DFT results

- LiB3 [I-4m2]: derived from G₀W₀@r²SCAN (without spin-orbit coupling, for such light atoms) theoretical mismatch between 0.95 eV and the gap by G0W0 with spin-orbit coupling 0.47 eV
- Ga3K [I-4m2, tetragonal]: derived from G₀W₀@r²SCAN (with r²SCAN's spin-orbit coupling added) theoretical mismatch between 0.95 eV and the gap by G0W0 with spin-orbit coupling 0.35 eV